Computed values

AuAg2Te2 (C2/m) | GGA-PBEsol | volumetric mass density 9.540 g/cc | average nearest-neighbour interatomic distance 2.746 Å | a-axis lattice constant 11.68 Å | lattice parameter b 4.978 Å | lattice parameter c 9.188 Å | lattice parameter β (conventional cell) 119.5 degrees
RuIr8 (I4/mmm), +1.5% uniaxial strain along [100] | r²SCAN | cell volume per atom 14.3 Å³ per atom